At the DFT (r2SCAN) level, an O atom (bonded to 1 In, 2 Ga and 1 Zn at 1.88 to 2.45 Å) in amorphous InGaZnO4 quenched at 3 K/ps (no defects, quench #1) (remark: such values missed their lab check; a learned potential made the glass) shows a ¹⁷O C_Q of -5.10 MHz and a η (EFG) of 0.88.